Computed values

We ran HSE06 on A15 V$_{3}$Au in Pm$\bar{3}$n (+1.6% biaxial strain in the (110) plane, other dimensions held) and found that its theoretical band-gap energy is 0.0 eV. Experiment gives unstrained V3Au (A15, Pm-3n) a band gap of 0 eV (a metal, no gap).

When In3GaS3Se3 in R3 is calculated with PBEsol+D3(BJ), the theoretical band-gap energy is 0.0 eV.

We ran LAK on trigonal PbRuTeO$_{6}$ in P312 (-1% biaxial strain in the (0001) plane) and found that its net magnetization is 0.2 μB per atom.

We ran HSE06 on triclinic KSeO$_{4}$ in P$\bar{1}$ and found that its minimum optical phonon frequency ω$_{min}$ at the Γ point (imaginary modes negative) is 57.45 cm^-1.

When monoclinic InGa$_{3}$As$_{3}$N in Pm (+2.4% uniaxial strain along [001]) is calculated with r2SCAN, the atomic volume is 21 Å³/atom.

When GaBAs2 in R3m (at 5 GPa) is calculated with M08-SO, the theoretical E$_{g}$ (direct) is 3.508 eV.

We ran r2SCAN on cubic Pb$_{6}$SiO$_{8}$ in F$\bar{4}$3m and found that its calculated density is 7.706 g cm⁻³, its average nearest-neighbor distance is 1.999 Å, its lattice constant a is 10.64 Å and its mean distance d$_{avg}$ of the 2 nearest atoms from the Pb site is 2.173 Å.

When Na2CuSiS2Se2 in Fmm2 is calculated with HSE06, the formation energy per atom is -0.7 eV/atom.

When trigonal ordered In$_{0.5}$Ga$_{0.5}$As in P3m1 is calculated with AM05, the atomic volume is 26 Å³/atom.

We ran PET-OMAD-S (machine-learned potential) on monoclinic Al$_{3}$PAsSb in Cm and found that its arithmetic mean of the Voigt and Reuss shear moduli is 35.29 GPa, its isotropic Young's modulus in the Voigt–Reuss–Hill (VRH) scheme is 89.67 GPa, its Poisson's ratio (Voigt–Reuss–Hill average) is 0.271, its hardness (Vickers, empirical estimate) is 5.329 GPa, its speed of sound (longitudinal, polycrystalline) is 5.596 km/s and its transverse acoustic velocity v$_{T}$ in polycrystalline form is 3.139 km/s.

When tetragonal LiZn$_{2}$InO$_{4}$ in I$\bar{4}$2m is calculated with HSE06 (remark: without LO-TO splitting), the highest Γ-point phonon frequency is 601 cm^-1.

We ran r2SCAN+SOC on orthorhombic Sc$_{3}$GaInN$_{5}$ in Imm2 (remark: doubtful: it includes the strain energy of another functional's geometry) and found that its formation energy per atom is -1.3 eV/atom.

When orthorhombic CoBiTe in Pmn2$_{1}$ is calculated with PBEsol, the K$_{0}$ is 99 GPa.

We ran revM06 on orthorhombic PbMg$_{4}$Se$_{5}$ in Imm2 (on the lattice of PbCd4Se5) and found that its theoretical E$_{g}$ (direct) is 3.861 eV.

We ran PBEsol on cubic GaY$_{2}$Ag in Fm$\bar{3}$m and found that its K$_{0}$ is 74 GPa.

We ran PBEsol+DMFT on rhombohedral NiAl$_{4}$ in R$\bar{3}$m and found that its maximum long-time d-shell magnetic moment in the paramagnetic phase is 0.056 μ_B, its largest equal-time local magnetic moment of any d shell is 0.943 μ_B and its quasiparticle mass renormalisation is 1.081.

When chalcopyrite ZnSnN$_{2}$ (+1% biaxial strain in the (001) plane, other dimensions held) is calculated with HSE06 (remark: without LO-TO splitting), the highest Γ-point phonon frequency is 672 cm^-1.

We ran r2SCAN+D3(BJ) on orthorhombic SrCa$_{2}$Se$_{3}$ in Immm and found that its theoretical band-gap energy is 2.6 eV.

When monoclinic SrZrAs$_{2}$O$_{8}$ in C2/m is calculated with HSE06, the theoretical band-gap energy is 5.4 eV.

When cubic Mg$_{6}$ZrTe$_{8}$ in Fm$\bar{3}$m is calculated with evGW@r2SCAN, the theoretical band-gap energy is 1.3 eV.

When cubic RbGaH$_{4}$ in F$\bar{4}$3m (+0.5% biaxial strain in the (111) plane) is calculated with HSE06, the theoretical band-gap energy is 5.9 eV.

We ran r2SCAN+D3(BJ) on monoclinic ordered Ga$_{2}$Te$_{2.5}$Se$_{0.5}$ in Cm and found that its average distance d$_{avg}$ from Se to the 3 nearest atoms is 2.593 Å and its average distance d$_{avg}$ from Te to the 3 nearest atoms is 2.695 Å.

When triclinic Zn$_{2}$SnSiAsP$_{3}$ in P1 is calculated with MACE-MPA-0 (machine-learned potential), the K$_{0}$ is 73 GPa.

We ran r2SCAN on CsOsF6 in R-3 (+3% uniaxial strain along [1-100], other dimensions held) and found that its minimum optical phonon frequency ω$_{min}$ at the Γ point (imaginary modes negative) is 54.17 cm^-1.